Computed values

crystal, symmetry, functional, remark, Debye temperature from elastic constants [K], expt.
CsI₃K₂, "P3̄m1, trigonal", DFT (PBEsol), -, 114.9, -
Ge₆LaPt₂Sr, "Amm2, orthorhombic", DFT (PBEsol), -, 268.3, -
CsLaTe2, P63/mmc, DFT (PBEsol), -, 156.5, -
Br₂CaCl₄CsIn, "C2, monoclinic", DFT (PBEsol), -, 123.1, -
GePd₅PtSi₂, "Amm2, orthorhombic", DFT (PBEsol), -, 300.3, -
Se₃SiSn, "R3̄, rhombohedral", r2SCAN meta-GGA, doubtful: it relaxed to a cell whose proportions differ from the given one's by over 8%, 177.3, -
Au₃Bi₂KRb₂, "R3̄m, rhombohedral", r2SCAN meta-GGA, -, 98.65, -
AlPtSr₂, "R3m, rhombohedral", DFT (PBEsol), -, 120.6, -
D022 MoNi₃, -, r2SCAN meta-GGA, -, 478.8, -
AlAsInP, "P3m1, trigonal", DFT (PBEsol), -, 325.6, -
Sr₃Zn₄, "Immm, orthorhombic", DFT (PBEsol), -, 180.5, -
hcp Ru, P63/mmc, DFT-LDA, -, 592.3, Debye temperature = 600 K (0 K)
Al₃InN₂P₂, "P3m1, trigonal", HSE06 hybrid DFT, -, 502.9, -
AlVZn₂, "P4/mmm, tetragonal", HSE06 hybrid DFT, -, 510.6, -
CdLiNaO₄Ti, "I4̄, tetragonal", DFT (PBEsol), -, 344.7, -
CaCoCuLa, "Amm2, orthorhombic", DFT (PBEsol), -, 230.7, -
GaRhSc, "P6̄m2, hexagonal", DFT (PBEsol), -, 288.2, -
BiMg₂SbSr, "P3m1, trigonal", r2SCAN meta-GGA, -, 245.3, -
Al₃InZn, "Cm, monoclinic", r2SCAN meta-GGA, -, 170.1, -
F₄Fr₂Zn, "I4/mmm, tetragonal", HSEsol+SOC, -, 175.2, -
Br₆KNaSn₂, "R3, rhombohedral", DFT (PBEsol), -, 107.0, -
Ta2Ru2RhCo3, C2/m, DFT (PBEsol), -, 457.4, -
BIn₄Sb₅, "Imm2, orthorhombic", PET-OMAD-S (machine-learned potential), -, 202.7, -
Zn6SSe2Te3, P3m1, DFT (PBEsol), -, 248.5, -
Nb2WTiSi4, Pmm2, DFT (PBEsol), -, 368.6, -
CaMg₅P₄, "P3̄m1, trigonal", DFT (PBEsol), -, 472.7, -
ordered Mg₀.₈Zn₀.₂O, "I4/mmm, tetragonal", DFT (PBEsol), -, 803.7, -
ordered Sr₀.₈Ba₀.₂S, "I4/mmm, tetragonal", HSE06 hybrid DFT, -, 314.1, -
FrPdH, Cmcm, BEEF-vdW, -, 99.03, -
Pt3HgO6, Cmmm, DFT (PBEsol), -, 349.8, -
AlGa₃P₃Sb, "R3m, rhombohedral", GFN1-xTB (tight binding), -, 323.8, -
AgAlSn, "F4̄3m, cubic", DFT-LDA, -, 187.0, -